- diamond (C), Cr in an interstitial position: G0W0 from r2SCAN + r2SCAN relaxation energies (remark: a lower state may be missing; less sure for a partly filled d or f shell; the host's gap may be too narrow; not converged with the cell's size; not checked against measurements) transition level ε(+/0) measured from the VBM 1.53 eV, transition level ε(0/−) measured from the VBM 4.09 eV
- B1 MgO, complex of H in an interstitial position and Mg-site B, charge +2, Cs symmetry, atom: the defect's B, with 3 O and 3 Mg as neighbours: r2SCAN meta-GGA highest local vibrational mode (LVM) frequency with only this atom allowed to move 1045 cm^-1, second-highest vibrational wavenumber from the single-atom partial Hessian (all other atoms frozen) 1009 cm^-1, Einstein-oscillator wavenumber ν̃_E for one atom vibrating along its axis of smallest force constant in an otherwise rigid lattice 663 cm^-1
- amorphous InGaZnO4 of low density (4.75 g/cm³), O atom (bonded to 2 In and 1 Ga at 1.84 to 2.20 Å), defect-free, quenched sample 7: r2SCAN meta-GGA (remark: such values missed their lab check; a learned potential made the glass) ¹⁷O quadrupolar coupling constant C_Q 4.88 MHz, quadrupolar asymmetry parameter ηQ 0.36
- Hf(NMe2)4 adsorbed on bare TiN(100), non-dissociative adsorption, θ = 0.86 nm⁻²: vdW-DF2 (remark: the same calculation in r2SCAN+rVV10 missed its lab check) electronic adsorption energy ΔE_ads, exothermic negative -1.84 eV
- a-Al2O3 with a surface OH coverage of 7.2 per nm², bis(tert-butylimido)bis(dimethylamido)molybdenum adsorbed on a full inhibitor layer of butylphosphonic acid (bound by BuPO3H2 + OH* → PC4H10O3* + H2O; 5.4 per nm²), 1.11 nm² periodic slab, gas held at 10 Pa: transition-state theory on ωB97M-V//r2SCAN+rVV10 (remark: not checked against measurements; crowded by its periodic images; one patch of a glass that a learned potential made; the reference layer relaxed to a lower form; the slab has a lower form; with estimated vibrations) lg θeq for molecular adsorption at 250 °C, with no reactions considered -7.9
- Ge(100)-(2×1), with one SH and one H on each dimer, and every SH on the same side of the row, band of the Ge-S stretch of SH bonded to Ge (mixed with the motion of the slab's own bonds; 4 modes per cell), 1.3 nm² cell: DFT (PBEsol) intensity-weighted ⟨ν̃_harm⟩ 375 cm^-1
- gaseous Mo(iPrCp)H2⁺, triplet, rearranged, cation of: dihydrido(isopropylcyclopentadienyl)molybdenum: B2GP-PLYP-D3(BJ)//ωB97X-D3(BJ) ΔE_elec(singlet − triplet) 0.01 eV, relative electronic energy of the quintet state (triplet = 0) 0.40 eV
- gas-phase dissociative electron attachment e⁻ + MeCH=NH → CH2CHNH + H⁻, parent molecule: ethanimine: ωB97M-V//ωB97X-D3(BJ) (remark: not checked against measurements) thermodynamic threshold (T = 0 K) 3.13 eV